Simulation summary

We ran HSE06 on r²SCAN geometries on an O atom (bonded to 2 In and 1 Ga; 2.90 Å from the defect) at an O vacancy holding two H (charge 0; as two H on metals; the missing O was bonded to 1 In and 2 Ga; nearest metals Ga at 2.1 Å, In at 2.1 Å, Ga at 2.4 Å, Ga at 3.2 Å and In at 3.7 Å) in amorphous InGaZnO_x (In/Ga/Zn molar ratio 3/2/1) (remark: such values missed their lab check; a learned potential made the glass) and found that its quadrupole coupling C_Q of ¹⁷O is 4.06 MHz.
We ran rev-vdW-DF2 on the transition state for diffusion of H into the ferromagnetic Ni(111) surface (the most weakly bound atom of an adsorbed layer of 14.7 H atoms/nm² (7 per cell), with the others left on the surface, between its most stable site on the surface and that up to 2.15 Å deep) (remark: the saddle leads to a state with another adatom moved) and found that its vibrational frequency of H in the fixed host (lower of two modes across the path) is 1662 cm⁻¹ and its vibrational frequency of H in the fixed host (higher of two modes across the path) is 1710 cm⁻¹.
When Tc on Hf's site in monoclinic HfO2 (space group P21/c) (charge +3) is calculated with DFT-r2SCAN (remark: such values missed their lab check, which had only other elements; the frozen core may make Hf's shifts 10 to 20% too large), the initial-state Hf 4f binding-energy shift from the perfect crystal (one atom 3.4 Å from the defect's centre, the lower in value of 2 sorts there) is 0.63 eV, the initial-state Hf 4f binding-energy shift from the perfect crystal (one atom 3.4 Å from the defect's centre, the higher in value of 2 sorts there) is 0.75 eV, the initial-state Hf 4f binding-energy shift from the perfect crystal (one atom 3.5 Å from the defect's centre, the 3rd highest in value of 3 sorts there) is 0.45 eV, the initial-state Hf 4f binding-energy shift from the perfect crystal (mean over 2 atoms 3.5 Å from the defect's centre, the 2nd highest in value of 3 sorts there) is 0.54 eV, the initial-state Hf 4f binding-energy shift from the perfect crystal (one atom 3.5 Å from the defect's centre, the highest in value of 3 sorts there) is 0.66 eV and the initial-state Hf 4f binding-energy shift from the perfect crystal (one atom 3.6 Å from the defect's centre) is 0.57 eV.
When a complex of zirconium-site lanthanum and hafnium-site titanium (La_Zr–Ti_Hf) in ordered Hf0.5Zr0.5O2 (space group Pc) (polar orthorhombic phase, Hf and Zr in alternate (001) planes, charge 0, spin 1/2, about C1 symmetry, nucleus: O with 1 Ti at 1.92 Å, 1 O at 2.13 Å, 1 Zr at 2.13 Å and 1 La at 2.39 Å, 2.13 Å from the atom with the most spin) is calculated with DFT-HSE06 (remark: a lower, rearranged state exists), the isotropic ¹⁷O hyperfine coupling a is -56.6 MHz, the axial ¹⁷O hyperfine coupling b (A∥ = a + 2b) is -66.1 MHz, the quadrupole coupling eQVzz/h of ¹⁷O is -6.41 MHz, the field-gradient asymmetry η is 0.81, the net spin on the atom (in its Voronoi cell) is 0.404 electrons and the net s spin on the atom (in its PAW sphere) is 0.010 electrons.
We ran r²SCAN+rVV10 on the reaction O-H* + TiCp(NMe2)3 → O-Ti(NMe2)3* + CpH (first ligand exchange) on anatase TiO2(001) with a terminal hydroxyl coverage of 4.7 OH/nm² (1.28 nm² supercell) (remark: this method missed its lab check on barriers; a barrierless path may exist; a lower path may exist; charge probably enters the slab's conduction band, so it's sensitive to the k-mesh and method) and found that its activation barrier (from the adsorbed state) is 1.00 eV and its overall barrier (largest rise from any state to a later one, desorption included) is 1.00 eV.
When the hydrogen interstitial (H_i) in the vicinity of the interface between HfO2/SiO2 and Si0.75Ge0.25(001) coherently strained to silicon (1.3 Å from the upper (001) face of Si0.75Ge0.25, interface 1, into amorphous SiO2, bonded to 1 Si (charge +1) or 1 Si (charge -1)) is calculated with HISS (remark: one site in one model; its rebonding leaves an atom further out short of a bond; not converged with the cell's size; the same calculation in HSE06 missed its lab check), the effective correlation energy U (charge 0) is -0.16 eV.
We ran r²SCAN ΔSCF on r²SCAN+rVV10 geometries on a W atom (in Cl3W; bonded to 3 Cl, and to 6 Al of the surface) of the adsorbed product of the step WCl4* → WCl3* + Cl* (earlier: WCl5 dissociates at its bond to Cl) on clean Al(111) surface (θ = 0.91 nm⁻²) (remark: its lab check passed, but had no case like this; its calibration, in a metal, may not carry over; the product may have lower forms; less sure for a transition metal in a compound) and found that its core-level W 4f7/2 binding energy (from the Fermi level, calibrated to one measured line) is 30.73 eV.
We ran DFT-PBEsol on a supported Nb_4 cluster on a single layer of MoSe2 (best structure from the search, no reaction with the substrate) (remark: the same calculation in r2SCAN+rVV10 missed its lab check) and found that its binding energy per atom against isolated adatoms (positive if bound) is 2.22 eV and its energy per atom relative to the bulk metal is 2.80 eV.
We ran DFT-HSE06 on C on O's site next to La on Al's site in alpha-Al2O3 (space group R-3c) (charge +1, spin 1/2, about C1 symmetry) (remark: this charge is never the stable one) and found that its net spin on all the Al atoms is 0.11 electrons, its net spin on all the C atoms is 0.60 electrons, its net spin on all the La atoms is 0.01 electrons and its net spin on all the O atoms is 0.28 electrons.
We ran DD-r²SCAN on a complex of beryllium-site boron and beryllium-site lithium (B_Be–Li_Be) in wurtzite BeO (lowest-energy configuration for each charge state) (remark: not checked against measurements) and found that its relaxation volume (charge +1, Fermi level at the valence band top) is 2.9 Å³, its relaxation volume (charge +1, Fermi level at the conduction band bottom) is 11.1 Å³, its slope of the formation energy with tensile biaxial strain in the (001) plane (charge +1, Fermi level at the valence band top) is -24 meV/%, its slope of the formation energy with tensile strain under uniaxial stress along [100] (charge +1, Fermi level at the valence band top, minimum over orientations) is -22 meV/% and its slope of the formation energy with tensile strain under uniaxial stress along [100] (charge +1, Fermi level at the valence band top, maximum over orientations) is 13 meV/%.
We ran r²SCAN+rVV10 on the reaction HfI4* → Hf vacancy + HfI4(g) at a top Hf atom (originally bonded to 6 F) on amorphous-state HfOF2 (1.39 nm² supercell) (remark: not checked against measurements; a state may be metastable; one site of one small amorphous model) and found that its desorption energy of the etch product is 2.04 eV.
When the dissociation of [La(C2H7O7P2)(H2O)7]²⁺ into [La(C2H6O7P2)(H2O)6]⁺, H2O and H⁺ in water (ligand, in any protonation state: 1-hydroxyethane-1,1-diphosphonate) is calculated with r²SCAN-D4/SMD//B3LYP-D4 with 12 explicit outer waters (remark: the same calculation in ωB97M-V/SMD missed its lab check; the method's mean absolute error on like measurements is 2.6 log units), the pKa at 25 °C is -3.6.
When a single Cu adatom on monolayer WS2 under 3% of biaxial tension is calculated with transition-state theory on rev-vdW-DF2 with r²SCAN+rVV10's prefactor (remark: the same calculation in r2SCAN+rVV10 missed its lab check on barriers), the rate per path of hopping in the easiest direction (25 °C) is 4.8e+09 s⁻¹, the rate per path of hopping in the easiest direction (100 °C) is 1.9e+10 s⁻¹, the rate per path of hopping in the easiest direction (250 °C) is 9.4e+10 s⁻¹ and the rate per path of hopping in the easiest direction (400 °C) is 2.3e+11 s⁻¹.
When tetragonal (P42/nmc) HfO2 with Gd on 12.5% of the cation sites and compensating vacancies on 3.12% of the O sites (clamped to the polar phase's (001) plane at -2% biaxial strain, in its own lowest orientation, one quasi-random Hf28Gd4O62 cell) is calculated with DFT-PBEsol (remark: the same calculation in r2SCAN+rVV10 missed its lab check; the tetragonal cell is distorted, and is tetragonal only on average), the energy relative to the polar Pca21 film is -17.5 meV per formula unit.
We ran r²SCAN+rVV10 on brookite TiO2 with 2 Mg for Ti and 2 O vacancies in 8 formula units (lowest-energy arrangement identified, zero stress, space group P-1) (remark: not checked against measurements; the brookite cell is partly reconstructed; the brookite cell's phonons weren't tested) and found that its shortest lattice constant is 5.141 Å, its middle lattice constant is 5.292 Å, its longest lattice constant is 10.155 Å, its volume per formula unit is 33.41 Å³ and its largest displacement from an ideal site is 1.51 Å.
We ran ωB97X-D3(BJ) on the gas-phase reaction MoOCl4 + SiF(OSiH3)3 → MoOCl3F + SiCl(OSiH3)3 (second reactant: a molecular model of a fluoride; surface modeled: silica) and found that its reaction entropy at 298 K and 1 bar is 20.2 J/(mol K).
When the band of the bend of CH bonded to two C and Hf (mixed with the Si-O stretch of OH bonded to Si; the 4th highest in wavenumber of 5 such; 5 modes per cell) at the reacting site after the step O-Hf(C5H5)2Cl* + H2O → O-Hf(C5H5)2(OH)* + HCl (earlier: HfCp2Cl2 binds at O-H and loses Cl as HCl) on OH-terminated α-cristobalite SiO2(101) with 4.9 single Si-OH groups per nm² (1.6 nm² surface cell) is calculated with r²SCAN+rVV10 (remark: not checked against measurements; the product may have lower forms), the infrared intensity (per cell, field normal to the surface) is 32 km/mol.
When C on As's site next to Si on B's site in cubic BAs (space group F-43m) (charge 0, C3v symmetry, local vibrational mode: the highest of 9) is calculated with DFT-r2SCAN, the isotope shift of the harmonic wavenumber (¹³C in place of ¹²C at the defect's C) is -20.7 cm-1 and the isotope shift of the harmonic wavenumber (³⁰Si in place of ²⁸Si at the defect's Si) is -1.9 cm-1.
When a free-standing 4-cation-layer (10-10) slab of hexagonal P-3m1 La2O3 (indexing cell 3.9 × 3.9 × 6.1 Å, surface cell 2×1, H2O coverage per face: 2 per 48 Å²) is calculated with LDA on r²SCAN+rVV10 geometries (remark: not checked against measurements; sensitive to the arrangement of H), the magnitude of the difference between its faces' vacuum levels is 0.27 eV.
We ran HSE06+rVV10 on r²SCAN+rVV10 geometries on free-standing monolayer 1H-MoS2 at 2% biaxial tension with two S vacancies, one in each face and as close as possible, plus one adsorbed Ag atom (remark: the same calculation in r2SCAN+rVV10 missed its lab check) and found that its energy relative to an adatom on the pristine sheet (at the transition state for passing through) is 0.47 eV.
When EtSH adsorbed on β-Si3N4(0001) with 6.0 Cl and 6.0 NH per nm² (0.67 intact molecules per nm²) is calculated with rev-vdW-DF2//r²SCAN+rVV10 (remark: not checked against measurements), the adsorption energy (negative if bound) is -0.26 eV.
When the gas-phase ligand exchange between V(N(CH3)2)4 and SiH4 yielding V(N(CH3)2)3(SiH3) and HN(CH3)2 is calculated with ωB97M-V//ωB97X-D3(BJ), the Eckart tunneling factor at the highest transition state (100 °C) is 1.2, the Eckart tunneling factor at the highest transition state (200 °C) is 1.1, the Eckart tunneling factor at the highest transition state (300 °C) is 1.1 and the Eckart tunneling factor at the highest transition state (400 °C) is 1.1.
When Ge_1 on Zn(0001) is calculated with transition-state theory on PBEsol with r²SCAN+rVV10's prefactor (remark: the same calculation in r2SCAN+rVV10 missed its lab check on barriers), the rate per path of hopping in the easiest direction (25 °C) is 3.9e+10 s⁻¹ and the rate per path of hopping in the easiest direction (100 °C) is 9.2e+10 s⁻¹.
We ran r²SCAN with semicore states on a Zn atom (bonded to 4 O at 1.97 to 2.04 Å) in amorphous InGaZnO_x (In/Ga/Zn molar ratio 1/3/2) (undefected host, quenched structure no. 6) (remark: such values missed their lab check; a learned potential made the glass) and found that its quadrupole coupling C_Q of ⁶⁷Zn is 29.5 MHz.